First-principles data

NaCaSeCl [R3m] was studied in DFT (LDA), where its hole mass (harmonic mean over directions) equals 0.872 m_e. GeSi4C5 [R3m] was studied in DFT-r2SCAN, where its hole mass (harmonic mean over directions) equals 0.498 m_e. Within vdW-DF-cx, InCdF3 [Pm-3m] is found to have a hole mass (harmonic mean over directions) of 1.579 m_e, a shear modulus (Hill average) of 23.35 GPa, a Young's modulus (Hill average) of 63.62 GPa, an elastic constant C11 of 139.6 GPa and an elastic constant C12 of 45.68 GPa. Within rev-vdW-DF2, SrBiBS4 [C2/m] is found to have a hole mass (harmonic mean over directions) of 0.639 m_e. cubic double perovskite Sr2MnTeO6 was studied in HSE12 (remark: not the ground state; doubtful), where its hole mass (harmonic mean over directions) equals 0.794 m_e. FrCsPb2F6 [Fm-3m] was studied in DFT-PBEsol, where its hole mass (harmonic mean over directions) equals 0.330 m_e, its shear modulus (Hill average) equals 17.68 GPa, its Young's modulus (Hill average) equals 46.87 GPa, its highest zone-centre vibration of the computed cell equals 418.2 cm⁻¹, its Poisson's ratio (Hill average) equals 0.326 and its longitudinal speed of sound in a polycrystal equals 3.232 km/s. LiSr2AuO4 [P4/mmm] was studied in DFT-PBEsol (remark: doubtful: two programs disagree under PBEsol), where its hole mass (harmonic mean over directions) equals 1.252 m_e. KLi2SeCl [I4mm] was studied in DFT-PBEsol (remark: doubtful), where its hole mass (harmonic mean over directions) equals 1.354 m_e. Within HLE16, LiBaSF [P4/nmm] (remark: doubtful) is found to have a hole mass (harmonic mean over directions) of 1.670 m_e. Within rMS-RPBEl, KPbSeI [R3m] (remark: doubtful) is found to have a hole mass (harmonic mean over directions) of 1.400 m_e. scheelite-type YAsO4 [I41/a] was studied in DFT-r2SCAN, where its hole mass (harmonic mean over directions) equals 1.982 m_e. CsNa2LaI6 [R3] was studied in SCAN+rVV10 (remark: doubtful), where its hole mass (harmonic mean over directions) equals 1.609 m_e.